{"compound": "reaction Mo((CH3)3CN)2(N(CH3)2)2* → Mo((CH3)3CN)(N(CH3)2)2* + (CH3)3CN* on Mo(110) precovered with 3.4 C2H5 per nm²", "system": "1.75 nm² cell", "method": "harmonic transition-state theory on rev-vdW-DF2", "remark": "this method missed its lab check on clean surfaces' barriers; may be too fast, as any rise to the separated fragments isn't counted", "common logarithm of the reaction probability per surface collision from the gas phase at 300 °C, layer blocking not included": 0.0}
{"compound": "tetragonal (P42/nmc) Hf0.5Zr0.5O2 co-doped with 12.5 at.% Lu and 12.5 at.% Nb (cation basis)", "system": "stress-free, one quasi-random Hf12Zr12Lu4Nb4O64 cell", "method": "r²SCAN", "remark": "not checked against measurements", "average high-frequency dielectric constant ε∞": 4.94}
{"compound": "non-crystalline Ga-Zn oxide of metal composition Ga:Zn = 1:5", "system": "O atom (of those within 4 Å) whose 1s level changes most at an O vacancy holding one H (charge -1; with two electrons trapped on metals)", "method": "r²SCAN ΔSCF", "remark": "not checked against measurements; a learned potential made the glass; some sites may ionize in a larger cell; most sites are probably less stable than at charge +1", "1-standard-deviation spread of the O 1s XPS chemical shift over 6 sites [eV]": 0.39}
{"compound": "InGaZnO4 (amorphous, quench rate = 3 K/ps)", "system": "O atom (bonded to 2 In and 1 Ga; 3.87 Å from the defect) at an O vacancy holding two H (charge 0; as two H on metals; the missing O was bonded to 2 In and 1 Zn; nearest metals In at 2.0 Å, In at 2.1 Å, Zn at 2.2 Å, Ga at 2.9 Å and Zn at 3.3 Å)", "method": "LAK on r²SCAN geometries", "remark": "such values missed their lab check; a learned potential made the glass", "C_Q(¹⁷O) [MHz]": 5.86}
{"compound": "gaseous WH2Cl", "system": "name: chlorodihydridotungsten", "method": "binary-encounter-Bethe (BEB) theory on Hartree-Fock orbitals with an ωB97M-V threshold", "remark": "not checked against measurements; Hartree-Fock's electronic state may differ from DFT's", "total electron-impact ionization cross section at 10 eV [Å²]": 0.116, "total electron-impact ionization cross section at 12 eV [Å²]": 0.408, "total electron-impact ionization cross section at 15 eV [Å²]": 1.63, "total electron-impact ionization cross section at 20 eV [Å²]": 4.07, "total electron-impact ionization cross section at 30 eV [Å²]": 6.93, "total electron-impact ionization cross section at 50 eV [Å²]": 8.89}
{"compound": "CNH* dissociation to CN* + H* on the RhAl(110) surface exposing both Al and Rh", "method": "rev-vdW-DF2", "length of the breaking N-H bond in the transition state [Å]": 1.52, "magnitude of the TS imaginary frequency with the slab atoms held fixed [cm-1]": 945, "total net Bader charge of the adsorbed species in the TS geometry [e]": -0.49, "ZPE difference between transition state and initial state [eV]": -0.16}
{"compound": "ZB gallium(III) arsenide", "system": "V_{Ga}–V_{As} complex, charge -1, spin 1/2, about Cs symmetry, nucleus: Ga with 4 As at 2.45 to 2.47 Å, 4.07 Å from the atom with the most spin", "method": "HSE", "remark": "this charge is never the stable one; the isotropic part lacks core polarization", "⁶⁹Ga A-tensor eigenvalue of least magnitude [MHz]": 79.9, "intermediate-magnitude principal value of the ⁶⁹Ga hyperfine tensor [MHz]": 81.6, "⁶⁹Ga A-tensor eigenvalue of largest magnitude [MHz]": 97.2}
{"compound": "gas-phase reaction Ti(NMe2)4 + HF → TiF(NMe2)3 + HNMe2", "method": "CCSD(T)//PBE0-D3(BJ)", "remark": "not checked against measurements; the reactants first form a complex; the barrier from the reactants' complex may be much higher", "enthalpy of activation at 298 K (one step, relative to separated reactants) [kJ/mol]": -36.3}
{"compound": "Ru (ruthenium metal)", "space_group": "No. 194", "system": "freestanding (11-20) thin film (t = 1.76 nm), 13 atomic layers, 300 K, current along [0001]", "method": "PBEsol + non-self-consistent spin-orbit coupling on rescaled r²SCAN geometries", "remark": "not checked against measurements; functionals differ widely on its moments", "width-normalised Sharvin conductance GSh/W [G₀/nm]": 23.2, "G_ballistic/A [×10¹⁵ S/m²]": 1.02, "ballistic G/A as a fraction of the bulk value": 0.617, "fraction of bulk conductivity at the same constant scattering time": 0.332}
{"compound": "PtCl2(CO)2(ads) → PtCl2(CO)(ads) + CO(ads) on PtSi(011) with Si termination, axes b < a < c", "method": "r²SCAN+rVV10//rev-vdW-DF2", "remark": "this method puts whole depositions too far uphill; a pose with a barely broken bond is lower", "reaction energy for separately adsorbed reactants and products [eV]": -0.62}
{"compound": "WSi2", "space_group": "I4/mmm", "method": "RPBE on rescaled r²SCAN geometries", "remark": "not checked against measurements", "bulk ballistic conductance per unit area along [010] at 300 K [×10¹⁵ S/m²]": 0.131}
{"compound": "SiBr4 + Al(CH3)3 → SiBr3CH3 + Al(CH3)2Br ligand-exchange transition state in the gas phase", "system": "singlet path", "method": "ωB97X-D3(BJ)", "incipient Al–Br bond distance [Å]": 2.50, "Al–Br Mayer bond order (forming bond)": 0.46}
{"compound": "(111)-oriented palladium with a clean surface", "system": "etch step CCl4(g) → CCl3 (on 2 Pd) + Cl (on 3 Pd), where the CCl3 is held only through its Cl, with no bond from its C to the surface (CCl4 breaking its C-Cl bond), 1.05 nm² cell", "method": "r²SCAN+rVV10", "remark": "r2SCAN+rVV10's magnetism here may be an artefact", "ZPE correction to Ea (from the adsorbed state) [eV]": -0.02, "change in zero-point energy from the separated reactants to the transition state [eV]": -0.02, "ZPE contribution to the adsorption energy of the unreacted adsorbed state [eV]": 0}
{"compound": "dissociative electron ionisation of an isolated AlS molecule into Al⁺, neutral S and 2 outgoing electrons", "method": "B2GP-PLYP-D3(BJ)//ωB97X-D3(BJ)", "remark": "not checked against measurements", "0 K thermochemical threshold energy [eV]": 10.02}
{"compound": "Fe lattice-matched in-plane to an Pt(111) substrate", "method": "rev-vdW-DF2", "remark": "the same calculation in r2SCAN+rVV10 missed its lab check on wetting", "formation energy per atom of monolayer 1 relative to the unstrained bulk metal (negative = wetting) [eV]": 0.24, "layer-resolved formation energy per atom, ML 2, relative to unstrained bulk metal [eV]": 0.15, "layer-resolved formation energy per atom, ML 3, relative to unstrained bulk metal [eV]": 0.26, "change in surface energy on adding the first monolayer, relative to the bulk metal [J m⁻²]": 0.56, "Eb per atom at 1 ML vs. free atoms (positive = bound) [eV]": 4.79, "energy change per atom on swapping the first monolayer with the substrate's outermost layer [eV]": -0.89}
{"compound": "the gas-phase dissociative ionization e⁻ + AlH3(NH3) → AlH2(NH3)⁺ + H + 2 e⁻", "method": "r²SCAN-D4//ωB97X-D3(BJ)", "remark": "not checked against measurements", "0 K thermochemical threshold energy [eV]": 9.25}
{"compound": "the aqueous cleavage of the Si-C bond of Si(OSiH3)3-CH3 (a cluster model of a low-k organosilicate) by HF2⁻", "system": "3 further explicit waters, etchant at 1 mol/L, associative path", "method": "ωB97M-V/SMD//B3LYP-D4", "remark": "this method missed its lab check", "gas-phase electronic contribution to ΔG‡ at 25 °C [kJ/mol]": 68.5, "ΔΔG‡_solv (continuum model, 25 °C) [kJ/mol]": 30.6, "ZPE part of the Gibbs barrier (25 °C) [kJ/mol]": 3.1, "thermal contribution to the activation enthalpy (excluding zero-point energy) at 25 °C [kJ/mol]": 0.0, "entropic component of the activation free energy (−TΔS, 25 °C) [kJ/mol]": 57.3}
{"compound": "Si52N56H16 supercell representing Si-rich amorphous SiN:H with 13 at% H", "system": "reaction Si-N + H2 → Si-H + H-N of one molecule with one Si-N bond, at one 1.75 Å bond picked as typical, with the attacked Si bonded to 4 N, and the leaving N to 3 Si at angles of 125° and 127° to the bond, at the transition state", "method": "r²SCAN+rVV10", "remark": "the glass is a bond-switching model; other bonds change too; the highest of 2 saddles; a higher saddle may lie on the way", "Bader atomic charge Q of the attacked silicon centre [e]": 3.08, "Bader charge on the leaving N atom [e]": -2.13, "q_Bader(attacking H of the molecule) [e]": -0.56, "q_Bader(transferred H) [e]": 0.39}
{"compound": "third intermediate in the aqueous cleavage of the Si-N bond of Si(NH2)2F-NH2 (a cluster model of silicon nitride) by H3PO4", "system": "3 further explicit waters, etchant at 1 mol/L, associative path; at this point: adduct", "method": "B3LYP-D4/C-PCM", "Si-N bond distance (bond to the leaving group) [Å]": 1.947}
{"compound": "gas-phase dissociative electron attachment e⁻ + C6H5F → C6H4F⁻ (SMILES Fc1[c]cccc1) + H", "system": "parent molecule: fluorobenzene", "method": "B2GP-PLYP-D3(BJ)//ωB97X-D3(BJ)", "remark": "not checked against measurements", "0 K thermochemical threshold energy [eV]": 3.17}
{"compound": "zinc-blende InAs", "space_group": "F-43m", "system": "N on As's site, neutral", "method": "PBEsol (partly with r²SCAN force constants) + T-matrix and Boltzmann transport", "remark": "the same calculation in r2SCAN missed its lab check; the host's gap nearly or wholly closes in this functional", "defect concentration for a 10% reduction in lattice thermal conductivity at 300 K [cm⁻³]": 2.7e+19, "defect concentration for a 50% reduction in lattice thermal conductivity at 300 K [cm⁻³]": 5.6e+20}
{"compound": "alpha-aluminium oxide", "system": "point defect C_{i}, net spin 0 μB at charge 0 and 1 μB at charge -1", "method": "DD-r²SCAN", "remark": "a lower electronic state was found", "configuration coordinate displacement ΔQ for the 0/-1 transition [amu^½ Å]": 2.07, "largest shift in atomic position between the relaxed 0 and -1 charge states [Å]": 0.25}
{"compound": "decomposition of surface-bound SiH2Cl to surface-bound SiHCl and hydrogen adatom on Ir(111)", "method": "harmonic transition-state theory on RPBE//rev-vdW-DF2", "remark": "the saddle is mainly another motion than the bond's breaking", "log10 of the forward rate coefficient in s⁻¹ at 200 °C": 11.6, "log10 of the forward rate coefficient in s⁻¹ at 300 °C": 11.7, "log10 of the forward rate coefficient in s⁻¹ at 400 °C": 11.8, "log10 kb (s⁻¹ per site, unit coverages) at 300 °C": 4.0}
{"compound": "amorphous In-Ga-Zn oxide (In:Ga:Zn = 1:4:1)", "system": "In atom (bonded to 5 O; 2.85 Å from the defect) at interstitial H (charge -1; as H on metal; nearest metals Ga at 1.6 Å, Zn at 2.5 Å, Ga at 2.7 Å, In at 2.9 Å and In at 3.3 Å)", "method": "r²SCAN", "remark": "not checked against measurements; a learned potential made the glass; usually not the lowest form at this charge; without the cell's charged background, about 0.2 eV higher per unit of positive charge; with the core hole its sign may differ", "In 1s binding energy shift in the initial-state approximation, relative to the In mean in the pristine film [eV]": 0.23, "In 1s binding energy shift without final-state effects, relative to the same atom in the absence of the defect [eV]": -0.01}